Within PBEsol+DMFT, Sr2TiTaO6 [Fm-3m] is found to have a highest long-lived on-site d-electron moment in the paramagnetic (PM) phase of 0.272 μB and a maximum equal-time d-shell moment of 1.308 μB.
Pb substituting for As (site 2 of 3) in Ca2Pt3CuAs4 [C222] (1 in 12) was studied in HSE06, where its average DOS within approximately ±0.4 eV of the Fermi level equals 0.296 states/eV per atom.
A Ga_Zn center (site 5 of 5) in monoclinic CdZn₅Se₄Te₂ [Cm] (sublattice concentration 1/15) was studied in HSE06, where its calculated largest eigenvalue gap in the neighborhood of the Fermi level equals 1.271 eV and its calculated energy gap between occupied and unoccupied states equals 0.000 eV.
Within r2SCAN, an As_Ga center in hexagonal Mo₂Ga₂C [P6₃/mmc] (sublattice concentration 1/16) is found to have a lattice parameter a of 3.063 angstrom, a unit cell dimension c of 17.82 angstrom, an average nearest-neighbor distance at the 10-coordinate dopant site of 2.871 angstrom and a relative variation of the volume per atom of 0.416 %.